We ran DFT-r2SCAN on CaNiSi$_{2}$ in Cmcm, no. 63 (spin-orbit: if heavy) and found that its r2SCAN electron-phonon resistivity at 300 K in the lowest-resistivity direction, including any SOC correction is 14.21 uOhm cm, its resistivity anisotropy ρ$_{max}$/ρ$_{min}$ (r2SCAN, with any spin-orbit correction) is 2.22, its phonon-limited resistivity at 77 K from the Ziman formula (r2SCAN, including any spin-orbit correction) is 2.53 uOhm cm, its d ln ρ$_{e}$-ph/dT at T = 300 K (r2SCAN, SOC-corrected where applicable) is 0.380 % per K, its Drude relaxation time at 300 K (r2SCAN, with any spin-orbit correction) is 10.2 fs and its unscreened plasma frequency (r2SCAN, spin-orbit corrected where applicable) is 5.04 eV.
When Zr3N in R-3c is calculated with DFT-r2SCAN, the r2SCAN electron-phonon resistivity at 300 K in the lowest-resistivity direction, including any SOC correction is 48.21 uOhm cm.